Simulation summary

Formula; Space group; System; Theory; Remark; Result
L12 Ni₃Cu(111); -; film thickness 6.0 Å; PBEsol; doubtful; density of states within about 0.2 eV of the Fermi energy 1.389 states/eV per atom
Ni₂HfSi₂(100); I4/mmm; film thickness 5.6 Å; PBEsol; -; density of states within about 0.2 eV of the Fermi energy 0.751 states/eV per atom
NiAs-type SnPt(112̄0); -; film thickness 8.2 Å; PBEsol; -; density of states within about 0.2 eV of the Fermi energy 0.605 states/eV per atom
fluorite-type CoSi₂(111); -; film thickness 9.2 Å; revPBE; -; density of states within about 0.2 eV of the Fermi energy 0.692 states/eV per atom
Ti₄CN₃; C2/m; -; r2SCAN; -; density of states within about 0.2 eV of the Fermi energy 0.353 states/eV per atom
PtIrGeSi; Pmn21; -; PBEsol; -; density of states within about 0.2 eV of the Fermi energy 0.142 states/eV per atom
CoVSi(010); Pnma; film thickness 3.5 Å; PBEsol; doubtful; density of states within about 0.2 eV of the Fermi energy 0.824 states/eV per atom
VSi2; -; (0001) film, about 8 Å thick; revPBE; -; "density of states within about 0.2 eV of the Fermi energy 0.597 states/eV per atom; spin polarization near the Fermi level -9.63 %; highest spin magnetic moment among all atomic sites 0.973 μB"